Calculated properties

crystal, symmetry, method, formation energy per atom [eV/atom]
Pb3In2Te3I2, Cmcm, r2SCAN, -0.4
Ca11AgCo8Ge12O48, C2, r2SCAN+U, -2.2
Cd3(CO3)2, P-1, r2SCAN, -1.3
Ca3Co4Si4, I-43m, r2SCAN, -0.5